DFT results

vdW-DF2 predicts that a Sn-for-Ge substitution (Sn_Ge) (site 2 of 5) in monoclinic Si6CGe5 (space group Pm, no. 6) (1 in 20) has an electronic density of states near the Fermi level (within about 0.4 eV) of 0.073 states/eV per atom.
rVV10 predicts that monoclinic SnPtS2Te2 (space group Pm, no. 6) has an electronic density of states near the Fermi level (within about 0.4 eV) of 0.284 states/eV per atom.